When Y3AgO6 in P-1, No. 2 is calculated with r2SCAN shifted to the HSE06 gap, the index of refraction at 36° to the a-axis for a wavelength of 589 nm is 1.98, the refractive index (589 nm, 26° from c) is 2.48 and the index of refraction at 16° to the b-axis for a wavelength of 589 nm is 2.59.

We ran r2SCAN shifted to the HSE06 gap on BaAl2Ge2O8 in P2_1/c, No. 14 and found that its refractive index (589 nm, 19° from c) is 1.62, its index of refraction at 19° to the a-axis for a wavelength of 589 nm is 1.63 and its b-axis refractive index at 589 nm is 1.63.

We ran r2SCAN+rVV10 shifted to the HSE06 gap on Rb4Dy3ScSe8 in R-3m and found that its real part of the refractive index at 589 nm with the electric field perpendicular to c is 2.52 and its refractive index nc at 589 nm is 2.35.

We ran r2SCAN+rVV10 shifted to the HSE06 gap on Cs4TiS4 in P4_2/nmc, No. 137 and found that its real part of the refractive index at 589 nm with the electric field perpendicular to c is 2.05 and its refractive index nc at 589 nm is 2.04.

We ran r2SCAN+rVV10 shifted to the HSE06 gap on GaBrF in P-1 and found that its index of refraction at 27° to the a-axis for a wavelength of 589 nm is 1.77, its refractive index (589 nm, 48° from c) is 1.98 and its index of refraction at 17° to the b-axis for a wavelength of 589 nm is 2.20.

When C10H4I2 in P2_1/c, No. 14 is calculated with r2SCAN+rVV10 shifted to the HSE06 gap, the RI at 589 nm (almost normal to the bc plane) is 1.76, the b-axis refractive index at 589 nm is 2.24 and the refractive index (589 nm, 3° from c) is 2.50.

When Cu2MgV2O8 in C2/m is calculated with r2SCAN shifted to the HSE06 gap, the index of refraction at 6° to the a-axis for a wavelength of 589 nm is 1.98, the refractive index at 589 nm nearly normal to the ab plane is 2.15 and the b-axis refractive index at 589 nm is 2.21.

We ran r2SCAN shifted to the HSE06 gap on SrSn(PO4)2 in C2/m, No. 12 and found that its b-axis refractive index at 589 nm is 1.64, its index of refraction at 14° to the a-axis for a wavelength of 589 nm is 1.65 and its refractive index (589 nm, 10° from c) is 1.69.